Computed values

| compound | symmetry | system | experimental value | method | remark | result |
|---|---|---|---|---|---|---|
| CuAu-ordered GaAlAs2 | P-4m2, #115 | (100) biaxial strain, ε_∥ = -2.25%, ε_⊥ = 0 | - | optPBE-vdW | - | energy relative to the unstrained cell 12.50 meV/atom; mean in-plane stress, positive in tension -3.832 GPa |
| Mn2NiGe | P4/mmm, #123 | - | - | PBEsol | - | volume 11.7 Å³/atom |
| In2S | Cmcm, #63 | - | - | optB86b-vdW | - | density of states within about 0.2 eV of the Fermi level 0.229 states/eV per atom |
| MgAl2O4 spinel | Fd-3m | -1.6% biaxial strain in the (111) plane | unstrained MgAl2O4 (cubic spinel, Fd-3m): refractive index 1.72 (ceramic) | HSE06+BSE | - | refractive index at 589 nm with excitons 1.768 |
| LiGaSeS | I2_12_12_1, #24 | ε_biax = +1.5% in the (001) plane | - | PBEsol | without LO-TO splitting | top optical phonon 355 cm-1 |
| Na2InSbI3Br3 | P1, #1 | - | - | PBEsol | - | hole mass (harmonic mean over directions) 0.319 m_e; shear modulus (Hill average) 4.44 GPa; Young's modulus (Hill average) 12.07 GPa; highest zone-centre vibration of the computed cell 159.1 cm⁻¹; energy of mixing from Na2InSbI6 and Na2InSbBr6 in the R3 structure 9.989 meV/atom; Poisson's ratio (Hill average) 0.358 |
| YAgSi | P-6m2, #187 | - | - | SevenNet-l3i5 (machine-learned potential) | - | elastic constant C44 41.35 GPa; Poisson's ratio (Hill average) 0.288; longitudinal speed of sound in a polycrystal 4.668 km/s; transverse speed of sound in a polycrystal 2.547 km/s; elastic Debye temperature 308.0 K |
| Na4ZnAs2 | R-3m, #166 | ε_biax = -0.8% in the (0001) plane | - | PBEsol | - | volume 26.2 Å³/atom |
| Pb2AuI7 | P-1 | - | - | PBEsol | - | shear modulus (Hill average) 7.82 GPa; Young's modulus (Hill average) 19.75 GPa; Poisson's ratio (Hill average) 0.263; longitudinal speed of sound in a polycrystal 1.923 km/s; transverse speed of sound in a polycrystal 1.091 km/s; elastic Debye temperature 107.5 K |
| CaO2 | Cmcm, #63 | - | - | PET-MAD-S 1.6 (machine-learned potential) | - | energy relative to the Immm structure 46.85 meV/atom |
| LaSc2Br3At6 | Cm, #8 | - | - | PET-MAD-S 1.6+D3(BJ) (machine-learned potential) | without LO-TO splitting | top optical phonon 233 cm-1 |
| PtSe2 | R-3m | at 1 GPa | PtSe2 (1T, P-3m1): band gap 0.62 eV (film, bilayer, scanning tunneling spectroscopy) | HSE06+D3(BJ) | doubtful: the gap is so narrow that the bands may be crossed or inverted | calculated band gap 0.13 eV |
| Mg2CdPd3Zn2 | Immm, #71 | - | - | PET-MAD-S 1.6 (machine-learned potential) | - | energy of formation -0.53 eV/atom |
| Mo2Cr3Fe | R-3m, #166 | uniaxially strained by +3% along [11-20] | - | HSE06 | - | density of states within about 0.2 eV of the Fermi level 0.710 states/eV per atom; energy relative to the unstrained cell 6.941 meV/atom; uniaxial stress, positive in tension 6.076 GPa |
| Hf4TiS6Se4 | P3m1, #156 | - | - | rVV10 | doubtful: the gap is so narrow that the bands may be inverted | hole mass (harmonic mean over directions) 0.179 m_e |
| Ba2SrCl6 | P-62m, #189 | - | - | HSE06 | - | calculated band gap 5.62 eV |